Computed values

[HSE06 on r2SCAN geometries] amorphous InGaZnO₄ with a low mass density of 4.75 g cm⁻³, In atom (neighbours O at 2.09, 2.10, 2.11, 2.12 and 2.15 Å; nearest metal Zn at 2.97 Å; 4.78 Å from the defect) at an O vacancy (charge +1; the missing O was bonded to 1 In and 2 Zn; nearest metals In at 1.9 Å, Zn at 2.4 Å, Zn at 2.7 Å, Ga at 3.2 Å and Ga at 3.4 Å) (remark: a learned potential made the glass; this form is never the stable one in HSE06): N_s↑ − N_s↓ in the atom's PAW sphere = 0.005 electrons, p-projected spin density integrated over the atomic PAW sphere = 0.000 electrons, n_d↑ − n_d↓ in the atom's PAW sphere = 0.000 electrons